Calculated properties

Q: What does r²SCAN give for the Al(Hf)-Al(Hf) associate in monoclinic hafnium dioxide (q = 0)?
A: The Bader charge of O (mean over 2 atoms 0.7 Å from the defect's centre) is -0.81 e, the Bader charge of O (mean over 2 atoms 2.7 Å from the defect's centre) is -1.40 e, the Bader charge of O (mean over 2 atoms 2.8 Å from the defect's centre) is -1.43 e, the Bader charge of O (mean over 2 atoms 3.0 Å from the defect's centre) is -1.37 e, the Bader charge of O (mean over 2 atoms 3.3 Å from the defect's centre) is -1.39 e and the Bader charge of Hf (one atom 3.3 Å from the defect's centre) is 2.61 e.

Q: What does r²SCAN give for Sn on Si's site next to interstitial O in α-quartz SiO2 (P3221) (charge 0, atom: O with 1 O at 1.52 Å, 1 Si at 1.66 Å and 1 Sn at 2.39 Å, bonded to the defect's own O)?
A: The Bader charge of O (ground state) is -0.86 e and the change in the Bader charge of O (from the perfect crystal) is 0.76 e.

Q: What does r2SCAN on r2SCAN+rVV10 geometries give for a surface O atom (bonded to H and Al, and to W of the adsorbate; level with the adsorbate-free surface's top heavy atom) beside intact adsorbed WOCl4 on amorphous Al2O3 with 7.2 OH per nm² (coverage 0.90 per nm²) (remark: one small patch, and a learned potential made the glass; the surface is metastable, as it has a lower form; a bond of the surface opens)?
A: The Bader charge of O (ground state) is -1.43 e and the Bader charge of O (with the core hole, counting its charge) is -0.89 e.